A surface Mo atom (bonded to 2 H and 10 Mo, and to Se of the adsorbate; 0.1 Å above the adsorbate-free surface's top heavy atom) beside reacted H2Se (split into Se (on Mo) and 2 × H (on Mo)) on clean Mo(110) surface (at a coverage of 0.89/nm²) was studied in RPBE ΔSCF on r2SCAN+rVV10 geometries (remark: its lab check passed, but had no case like this; other products may be lower), where its Mo 3d5/2 core-level binding energy relative to EF (calibrated against one experimental peak) equals 227.95 eV and its ΔBE(Mo 3d5/2) vs. the substrate peak equals 0.05 eV.